Calculations on Cr6ScGe6 [P6/mmm] with HSE yield a calculated band gap of 0.00 eV.